Formula	Space group	Functional	L* (CIELAB colour)	CIELAB a*	Color parameter b*	CIELAB chroma
Zr6InGa	P4/mmm	r2SCAN meta-GGA	80	-1	1	2
tetragonal Hf2NbAg	P4/mmm, tetragonal	r2SCAN meta-GGA	76	2	3	4
CuIn3	P21/m	r2SCAN meta-GGA	94	0.00	-1	1
rhombohedral Mg4PdAg2Au	R-3m, rhombohedral	r2SCAN meta-GGA	88	-1	-3	3